First-principles data

[DFT (r2SCAN)] Ti3V2Si3 (P63/mcm), interstitial N: binding energy of a single interstitial N atom = 4.14 eV, partial atomic volume of a single added N atom = -2.0 Å^3, N-induced change in net cell magnetic moment (one atom added) = 0.29 μB
[DFT (r2SCAN)] rhombohedral Ho2ScNi2 (R-3), nitrogen interstitial (remark: 4f moments left out): binding energy of a single interstitial N atom = 3.68 eV, partial atomic volume of a single added N atom = -3.5 Å^3, N-induced change in net cell magnetic moment (one atom added) = 0.00 μB
[DFT (r2SCAN)] orthorhombic Y4Mg3Si2 (Amm2), nitrogen interstitial: binding energy of a single interstitial N atom = 3.43 eV, partial atomic volume of a single added N atom = -1.7 Å^3, N-induced change in net cell magnetic moment (one atom added) = 0.26 μB
[DFT (r2SCAN)] monoclinic Ti20Ga7Sn8 (C2/m), nitrogen interstitial: binding energy of a single interstitial N atom = 2.91 eV, partial atomic volume of a single added N atom = -0.3 Å^3, N-induced change in net cell magnetic moment (one atom added) = -0.47 μB